With r2SCAN+rVV10, we obtain for Ca$_{2}$BeN$_{2}$ in I4/mmm (remark: doubtful: it includes the strain energy of another functional's geometry) a ΔH$_{f}$ of -1.22 eV per atom.
With HSE12, we obtain for a neutral Pt vacancy (next to 3 Pt) in La2Pt3Sn in P63/mmc (36-atom cell) a N(E) within ~0.4 eV of E$_{F}$ of 0.461 states/eV per atom.
With hybrid DFT (HSE06), we obtain for a (110)-oriented surface of Pt$_{5}$NiCu$_{4}$ in P4/mmm (7.7 Å thick film) a calculated E$_{gap}$ of 0.00 eV.
Calculations on the (10-10) surface of ScAu5 in P-62m (8.6 Å film) with DFT (PBEsol) yield a calculated E$_{gap}$ of 0.00 eV.
Calculations on neutral $\mathrm{V_{S}}$ (next to 1 Sn and 2 Th) in Rb$_{2}$ThSnS$_{4}$ in P2/m (32-atom supercell, elemental reference states) with hybrid DFT (HSE06) yield a formation enthalpy of 4.28 eV.
Calculations on a two-dimensional crystal of monoclinic Mo2 Re1 S5 Te1 in Cm (layer number N = 1) with rVV10 yield a ΔH$_{f}$ of -0.56 eV per atom.
With r2SCAN+rVV10, we obtain for neutral $\mathrm{Cr_{Hf}}$ in Hf$_{2}$WCr$_{3}$ in R$\bar{3}$m (24-atom supercell, elemental reference states) (remark: doubtful) a formation enthalpy of 1.85 eV.
With DFT-LDA, we obtain for a (11$\bar{2}$0)-oriented surface of UCuGe in P$\bar{6}$m2 (6.1 Å thick film) a surface energy per unit area of 1.88 J/m2.
Calculations on Th2Ge in I4/mcm with r2SCAN+rVV10 yield an atomic volume of 27.6 Å^3/atom.
Calculations on CeOs$_{2}$Si$_{2}$ in I4/mmm with hybrid DFT (HSE06) yield a N(E) within ~0.2 eV of E$_{F}$ of 0.519 states/eV per atom.
With DFT (r2SCAN), we obtain for a (100)-oriented surface of Mg$_{2}$IrSi$_{2}$ in P4/mbm (15.5 Å thick film) a calculated E$_{gap}$ of 0.00 eV.
With DFT (PBEsol), we obtain for a (101) film of NbIr (about 9 Å thick, with V for the outermost Nb) a N(E) within ~0.2 eV of E$_{F}$ of 1.113 states/eV per atom, a spin polarization around the Fermi energy of 13.81 % and a largest atomic spin magnetic moment of 0.980 μ_B.
Calculations on Rh$_{4}$PtAl$_{5}$ in P4/mmm with DFT (r2SCAN) yield a N(E) within ~0.2 eV of E$_{F}$ of 0.259 states/eV per atom.
With TM, we obtain for the (10-11) surface of Au in Fm-3m (12.1 Å film) (remark: doubtful) a work function of 5.08 eV. In the lab, Au (Fm-3m) shows a work function of 5.1 eV (approximate value).
Calculations on ordered Sb$_{2}$Se$_{0.5}$Te$_{2.5}$ in P2/m with DFT-LDA (remark: doubtful: the gap is so narrow that the bands may be crossed or inverted) yield a calculated E$_{gap}$ of 0.03 eV.
With DFT (r2SCAN), we obtain for the (100) surface of LaCo2SiP in I4mm (7.9 Å film) (remark: doubtful) a work function of 3.86 eV.
With mBEEF, we obtain for $\mathrm{As_{Si}}$ in TiRuSi in Pnma (1 out of 8) a N(E) within ~0.4 eV of E$_{F}$ of 0.474 states/eV per atom.
With DFT (r2SCAN), we obtain for the (110) surface of VNiGe in P21/m (11.3 Å film) a surface energy per unit area of 2.17 J/m2.
With PET-MAD-S 1.6+D3(BJ) (machine-learned potential), we obtain for HfSn$_{2}$S$_{6}$ in C2/m an atomic volume of 22.8 Å^3/atom.
Calculations on Hf$_{3}$Ti$_{2}$TaN$_{6}$ in C2/m with DFT (PBEsol) (remark: without LO-TO splitting) yield a highest optical phonon frequency at Γ of 587 1/cm.
With DFT (r2SCAN), we obtain for a (100)-oriented surface of PdNiP in P4/nmm (3.6 Å thick film) a work function of 4.83 eV.
Calculations on IrPd3As8 in R-3 with hybrid DFT (HSE06) yield a N(E) within ~0.4 eV of E$_{F}$ of 0.256 states/eV per atom.
With DFT (r2SCAN), we obtain for a (110)-oriented surface of Hf$_{4}$NiGe$_{4}$ in C2/m (6.9 Å thick film) a work function of 4.50 eV.
With DFT (PBEsol), we obtain for BaMgPt2Al in I-4m2 a N(E) within ~0.2 eV of E$_{F}$ of 0.445 states/eV per atom, a G$_{Hill}$ of 26.73 GPa, an E$_{Hill}$ of 72.46 GPa, a C$_{11}$ of 111.0 GPa, a C$_{12}$ of 58.88 GPa and a C$_{13}$ of 73.21 GPa.